LiSb3O8 (P2) | HSE06 | formation energy from the elements -1.5 eV per atom
monoclinic double perovskite FeMnLa2O6 | PBE | formation energy from the elements -2.5 eV per atom
MnOF (Cmmm) | r2SCAN+rVV10 | formation energy from the elements -2.5 eV per atom
Cs4Co2Fe2O9 (cesium cobalt iron oxide) (C2, #5) | r2SCAN+rVV10 | formation energy from the elements -1.6 eV per atom